Calculated properties

interstitial Fe inside the layer in free-standing monolayer 2H-WS2 / dielectric-dependent range-separated hybrid r²SCAN (remark: the same atoms are lower as another defect; one charge is never the lowest in HSE06 (negative U); such values missed their lab check) / (0/+) CTL above the VBM 1.54 eV / donor ionization energy (0/+) 1.39 eV / Fermi-level position of the +1/0 charge-state transition, with the vacuum level as zero -4.89 eV / acceptor ionization energy (-/0) 1.76 eV / (-/0) CTL below the CBM 1.16 eV / Fermi-level position of the 0/-1 charge-state transition, with the vacuum level as zero -4.67 eV
ordered Hf$_{0.5}$Zr$_{0.5}$O$_2$ [P2$_1$, No. 4], B$_\text{Hf}$, an ordered alloy / r²SCAN with HSE06 band edges (remark: the carriers may be the host's own; a charge may not be stable; the host's gap may be too narrow; the carriers probably lie mostly on the host's atoms; this method missed its lab check) / (2+/3+) CTL above the VBM 0.55 eV / (2+/3+) CTL below the CBM 5.15 eV
single Ga interstitial in borosilicate glass containing four B per 15 Si atoms, mean over cells' lowest sites / DD-PBE0 on r²SCAN geometries (remark: not checked against measurements; the glass is a bond-switching model) / (+/3+) CTL above the VBM 2.65 eV / (0/+) CTL above the VBM 7.46 eV
4H-SiC, Re$_\text{Si}$, on the quasi-cubic site of Si, net spin 1 μB at charge +2 and 2 μB at charge +1 / DD-r²SCAN / (+/2+) CTL above the VBM 0.25 eV / (+/2+) CTL below the CBM 3.25 eV
vanadium on Hf's site beside a vacancy of S in free-standing monolayer 1T-HfS2 / HSE06 (remark: such values missed their lab check) / (+/2+) CTL above the VBM 0.22 eV / (+/2+) CTL below the CBM 1.96 eV / Fermi-level position of the +2/+1 charge-state transition, with the vacuum level as zero -6.83 eV / (0/+) CTL above the VBM 1.27 eV / donor ionization energy (0/+) 0.91 eV / Fermi-level position of the +1/0 charge-state transition, with the vacuum level as zero -5.79 eV
γ-InSe [R3m, No. 160], B$_\text{Se}$, on the 3a site with 3 In neighbours at a mean 2.65 Å / DD-RSH-CAM / acceptor ionization energy (-/0) 0.48 eV / (-/0) CTL below the CBM 0.96 eV
Al$_7$BN$_8$ [Cm, No. 8], Mg$_\text{Al}$, an ordered alloy, on the 4b site with 4 N neighbours at a mean 1.90 Å / r²SCAN with HSE06 band edges (remark: the host's gap may be too narrow; this method missed its lab check) / (-/2+) CTL above the VBM 1.12 eV / (-/2+) CTL below the CBM 3.97 eV
beta-Si$_3$N$_4$ [P6$_3$/m, No. 176], Si$_\text{N}$, in its lowest form at each charge / DD-r²SCAN (remark: its two charges lie on unlike sites or axes; not checked against measurements) / (-/+) CTL above the VBM 3.80 eV / d(E$_T$ − E$_V$)/dp, +1/-1 level -10 meV/GPa / pressure coefficient of the depth of the (+1/-1) charge transition level below the conduction band edge 25 meV/GPa
monoclinic HfO$_2$, Pd$_\text{Hf}$, net spin 1 μB at charge -3 and 0 μB at charge -4 / r2SCAN (remark: it has rearranged away from the named sites; this method missed its lab check) / (4-/3-) CTL above the VBM 3.90 eV / (4-/3-) CTL below the CBM 0.69 eV
As_S in free-standing monolayer GaS / HSE06 (remark: a charge is only barely stable; such values missed their lab check) / (0/+) CTL above the VBM 0.09 eV / donor ionization energy (0/+) 3.14 eV / Fermi-level position of the +1/0 charge-state transition, with the vacuum level as zero -6.68 eV
additional germanium atom in the amorphous SiO$_2$ matrix, mean over cells' lowest sites / DD-PBE0 on r²SCAN geometries (remark: not checked against measurements; a learned potential made the glass; charge or spin leaves the guest in some cells; this method may prefer other sites) / (2+/3+) CTL above the VBM 0.78 eV
zinc-blende Ge$_{0.5}$Si$_{0.5}$, Ca$_\text{Si}$ / DD-RSH-CAM (remark: a charge may not be stable) / (2-/-) CTL above the VBM 0.59 eV / (2-/-) CTL below the CBM 0.42 eV